Computed values

With r2SCAN meta-GGA, we obtain for an ordered alloy formed by replacing 1 out of every 16 Ge atoms with O in germanium (Ge) (Fd-3m) (neutral Ge15O supercell, space group Imm2) an average lattice constant a (per host unit cell) of 5.748 Å, a mean host-cell lattice constant b of 5.615 Å, an average c-axis length normalized to the host unit cell of 5.615 Å and a mean interaxial angle α in the host-cell setting of 88.80 degrees.
With rev-vdW-DF2, we obtain for Al(N(CH3)2)2 adsorbed on Al-terminated θ-CuAl2(001) precovered with 13.7 O per nm² (1.46 nm² cell) (remark: the surface itself rearranges; the layer rearranges into a lower form than its reference; may include a further rebuilding of the surface) an adsorption-induced work function shift Δφ of -0.41 eV.
With LAK on r²SCAN geometries, we obtain for an O atom (bonded to 1 In and 2 Zn; 3.08 Å from the defect) at an O vacancy with one H 3.7 Å away (charge +1; as H on metal; the missing O was bonded to 3 In and 2 Zn; the metals nearest to the vacant site are Zn at 2.2 Å, In at 2.2 Å, In at 2.3 Å, In at 2.5 Å and Zn at 2.5 Å) in amorphous In-Ga-Zn-O (In:Ga:Zn = 2:1:3) (remark: such values missed their lab check; a learned potential made the glass) a ¹⁷O QCC (C_Q) of 2.99 MHz.
Calculations on the AlH(CH3)I* → Al(CH3)I* + H* step on a η2-CuAl(001) slab with Al/Cu termination, Miller indices referred to axes b < c < a with harmonic transition-state theory on RPBE//rev-vdW-DF2 (remark: no saddle was found on the path) yield a log10(kf/s⁻¹) at 200 °C of 8.3, a log10(kf/s⁻¹) at 300 °C of 9.4, a log10(kf/s⁻¹) at 400 °C of 10.1, a log10 of the reverse rate constant in s⁻¹ at 300 °C, per site at unit coverages of 11.3 and a log10 γ at 300 °C, γ = reaction probability per gas-surface collision of 0.0.
With binary-encounter-Bethe (BEB) theory on Hartree-Fock orbitals with an ωB97M-V threshold, we obtain for gaseous GeH2I2 (name: diiodogermane) (remark: this method missed its lab check) a maximum total EI cross section of 14.5 Å².
With rev-vdW-DF2, we obtain for solid Ca(dme)(C5H5)2 (molecular crystal, space group Fdd2, 2 formula units per primitive cell) a ⟨Ca–O⟩ of 2.435 Å, a ⟨Ca–C⟩ of 2.680 Å, an intermolecular d_min(C···H) of 2.59 Å, a minimum intermolecular H–H distance of 2.23 Å and a minimum intermolecular C–C distance of 3.60 Å.
With r²SCAN on r²SCAN+rVV10 geometries, we obtain for a surface O atom (bonded to H and Zn, and to Zn of the adsorbate; 0.7 Å above the adsorbate-free surface's top heavy atom) beside the adsorbed product of the step O-ZnEt* + OH → O-Zn(OH)* + Et (earlier: ZnEt2 binds at O-H and loses Et as C2H6) on hydroxylated wurtzite ZnO(0001) (5.6 bridging OH/nm²) (adsorbed at a surface density of 0.92 × 10¹⁴ per cm²) (remark: the slab has an unscreened polarization field; the product may have lower forms) a ground-state q_Bader(O) of -1.27 e and a QTAIM charge of O in the presence of the core hole, including the hole's charge of -0.79 e.
Calculations on a Ge-for-Zr substitution paired with a N-for-O substitution in m-zirconium oxide (charge 0, spin 1/2, on the O site with 3 Zr at a mean 2.09 Å, about C1 symmetry, nucleus: O with 1 Ge at 1.86 Å and 2 Zr at 2.07 to 2.18 Å, 2.73 Å from the atom with the most spin) with HSE06 hybrid DFT (remark: this charge is never the stable one) yield a ¹⁷O A-tensor eigenvalue of smallest magnitude of -2.52 MHz, an intermediate-magnitude principal value of the ¹⁷O hyperfine tensor of -2.89 MHz, a ¹⁷O principal hyperfine coupling constant (largest in magnitude) of -11.9 MHz and a core correction A1c to the ¹⁷O Fermi-contact hyperfine coupling of 2.07 MHz.
Calculations on a Zn atom (bonded to 4 O; 3.69 Å from the defect) at an O vacancy (charge +2; the missing O was bonded to 2 In and 1 Ga; nearest metals Ga at 2.3 Å, In at 2.5 Å, Zn at 2.6 Å, In at 2.9 Å and Zn at 3.2 Å) in amorphous InGaZnO4 generated with a cooling rate of 3 K/ps with r2SCAN meta-GGA (remark: not checked against measurements; a learned potential made the glass; includes a lasting rearrangement of the glass; without the cell's charged background, about 0.2 eV higher per unit of positive charge; with the core hole its sign may differ) yield an initial-state Zn 1s core-level binding energy shift relative to the Zn average in the defect-free film of -0.04 eV and an initial-state Zn 1s core-level shift (CLS) from the same atom's binding energy in the pristine structure of 0.15 eV.
With r2SCAN meta-GGA, we obtain for an O atom (bonded to 1 In and 3 Ga; 3.21 Å from the defect) at an O vacancy (charge 0; the missing O was bonded to 1 In, 2 Ga and 1 Zn; nearest metals In at 1.6 Å, Ga at 1.7 Å, Ga at 2.3 Å, Zn at 2.8 Å and Ga at 3.4 Å) in amorphous In-Ga-Zn-O (In:Ga:Zn = 2:3:1) (remark: such values missed their lab check; a learned potential made the glass) a ¹⁷O QCC (C_Q) of 2.52 MHz and an EFG asymmetry parameter η of 0.53.
Calculations on a missing B atom in hexagonal boron nitride (at the measured lattice, charge 0, spin 1/2, about C2v symmetry, nucleus: N with 2 B at 1.41 Å, 2.76 Å from the atom with the most spin) with DD-PBE0 on HSE06 geometries (remark: may be spin-contaminated) yield an isotropic ¹⁴N hfcc of -62.3 MHz, a nitrogen-14 anisotropic hyperfine parameter (A∥ − a)/2 of -36.3 MHz, a CQ(¹⁴N) of 5.48 MHz and a Voronoi atomic spin population ρ of -0.755 electrons.
With ωB97M-V//ωB97X-D3(BJ), we obtain for the gas-phase dissociative electron attachment e⁻ + La(NMe2)2(OH) → La(NMe2)2⁻ + OH (remark: not checked against measurements) a thermodynamic energy threshold E_thr at 0 K of 4.68 eV.
Calculations on an Ag-for-Mg substitution in magnesium monoxide (MgO) (Fm-3m) (net spin moment: 1 μB for charge 0, 0 μB for charge -1) with r2SCAN meta-GGA (remark: this method missed its lab check) yield a (−1/0) level relative to the valence band maximum of 2.08 eV and a (−1/0) level's depth below the conduction band minimum of 3.61 eV.
Calculations on the band of the umbrella of CH3 bonded to Si (3 modes per cell) at the reacting site after the step O-H* + SiMe3(NMe2) → O-SiMe3* + HNMe2 on OH/Si(111) at 1 ML coverage (one OH atop each surface Si) (1.2 nm² supercell) with GGA-PBEsol (remark: not checked against measurements; an idealized termination; the product may have lower forms; rough, from few k-points) yield an integrated IR absorption intensity per cell, summed over both in-plane polarisations of 85 km/mol.
Calculations on an Y-for-Ti substitution in anatase titanium(IV) oxide (I41/amd) (net spin moment: 1 μB for charge 0, 0 μB for charge -1) with HSE06 hybrid DFT (remark: the same atoms are lower as another defect; from an extrapolated curve; such barriers missed their lab check, and real ones can be far lower) yield an electron capture barrier from Marcus theory (initial charge state 0) of 0.27 eV.
With rev-vdW-DF2, we obtain for the reaction Co(CO)3(NO)(g) + 4 SiH3Cl(g) → CoSi2(s) + 2 SiCl2(g) + 3 CO(g) + 6 H2(g) + NO(g) (remark: this method missed its lab check, putting depositions too far uphill) a reaction energy from total electronic energies of 4.70 eV, a free energy of reaction, ΔGr, at 200 °C and a partial pressure of 1 bar for each gas of 0.08 eV, a free energy of reaction, ΔGr, at 300 °C and a partial pressure of 1 bar for each gas of -0.78 eV and a free energy of reaction, ΔGr, at 400 °C and a partial pressure of 1 bar for each gas of -1.64 eV.
With rev-vdW-DF2, we obtain for an ordered monolayer of the phosphonic acid C2H7O3P (R-PO(OH)2 → RPO3H* + ½ H2, R = ethyl) on clean (110) facet of NiAl (2-molecule cell, 3.46 molecules/nm²) (remark: this kind of calculation missed its lab check; such changes were mostly too negative) a ΔΦ of -1.73 eV.
Calculations on the reaction OH* + EtOH → OEt* + H2O (surface group's replacement) on hydroxylated HfO2(-111) of the monoclinic phase, with 2.3 terminal and 2.3 bridging OH groups per nm² (1.31 nm² surface cell) with rev-vdW-DF2//r²SCAN+rVV10 (remark: not checked against measurements) yield a binding energy of the reactant to the surface (negative if bound) of -1.35 eV, an energy of the separated products relative to the separated reactants of -0.05 eV, a reaction energy at the best site found, after byproduct desorption and relative to the separated reactants of -0.16 eV, a ΔE_rxn from separated reactants to products still adsorbed on the surface of -1.06 eV and a desorption energy of the gaseous byproduct of 1.00 eV.
With ωB97X-V, we obtain for the transition structure for gas-phase silyl-group transfer between MoOF4 and SiH2Cl2 to form MoO(SiHCl2)F3 and HF (singlet PES) an imaginary frequency magnitude of 1268 cm^-1, an internuclear distance R(Mo–H) of the additional bond between the two reactant fragments of 1.96 Å, a Mayer bond order (MBO) of the additional Mo–H bond linking the reactants of 0.22 and an overall charge on the first reactant's atoms by Hirshfeld (stockholder) partitioning of -0.08 e.
Calculations on a Ru atom (in a molecule with no bond to the surface; bonded to 7 C) of intact adsorbed tricarbonyl(1,3-cyclohexadiene)ruthenium on amorphous Al2O3 surface at a coverage of 7.2 OH per nm² (adsorbed at a surface density of 0.90 × 10¹⁴ per cm²) with HSE06 ΔSCF on r²SCAN+rVV10 geometries (remark: its lab check passed, but had no case like this; one small patch, and a learned potential made the glass; the surface is metastable, as it has a lower form; its calibration, in a metal, may not carry over; less sure for a transition metal in a compound) yield a Ru 3d5/2 core ionization energy (relative to the vacuum level of the surface with no adsorbate, calibrated using one experimental peak) of 287.10 eV.
With HSE06-D3(BJ)//r²SCAN+rVV10, we obtain for a neutral S atom on Ge's site in Cl-covered Ge(001)-2×1 (1.28 nm² cell) (remark: r2SCAN+rVV10 missed its lab check) an E(layer 2) − E(layer 9) of -0.73 eV, an energy of the atom in the fourth layer under a dimer row relative to the ninth layer of -0.09 eV, a sixth-layer segregation energy, referenced to the ninth layer, negative if favourable of -0.02 eV and an E_seg from the 9th to the 1st (top) atomic layer with that site's Cl going to the gas as ½ Cl2, negative if favorable of 0.05 eV.
With LAK on r²SCAN geometries, we obtain for a Ga atom (bonded to 4 O at 1.82 to 1.86 Å) in amorphous In-Ga-Zn oxide (In:Ga:Zn = 1:3:6) (defect-free, quenched sample 6) (remark: such values missed their lab check; a learned potential made the glass) a gallium-71 quadrupolar coupling C_Q of 14.4 MHz.
Calculations on the etch step (*N)2(*NH)Si(NH2) + HCl(g) → (*N)2(*NH)SiCl + NH3(g) (HCl replacing NH2) on amorphous Si3N4 with 4.3 NH2 and 4.3 NH per nm² (at the Si that starts bonded to N at 1.71, N at 1.71, N at 1.81 and N at 1.85 Å, whose 1.71 Å bond breaks, 1.16 nm² cell) with HSE06-D3(BJ)//r²SCAN+rVV10 (remark: r2SCAN+rVV10 missed its lab check on barriers; a higher saddle may lie on the way; its edge-sharing tetrahedra may be unusually reactive; one patch of a glass that a learned potential made; one site of one small amorphous model; the saddle covers only a later part of the step; the saddle covers only part of the step; the surface is metastable, as it has a lower form) yield a reverse barrier height measured from the adsorbed product state of 1.33 eV.
Calculations on a W-for-Hf substitution paired with a missing Hf atom in ordered Hf0.5Zr0.5O2 (Pc) (polar orthorhombic phase, Hf and Zr in alternate (001) planes, charge -3, spin 1/2, about C1 symmetry, nucleus: Zr with 7 O at 1.94 to 2.46 Å, 3.87 Å from the atom with the most spin) with DD-PBE0 on HSE06 geometries (remark: hardly checked against measurements for such a metal; the isotropic part is numerically unsure by about 3 MHz; the isotropic part lacks core polarization) yield a ⁹¹Zr isotropic hyperfine coupling constant of -5.90 MHz.